First-principles data

## trigonal Hg₂Cd₄S₃Se₃ (space group #156), (0001) in-plane biaxial strain of +1.6%
HSE06 results
mean atomic volume: 27.9 A^3/atom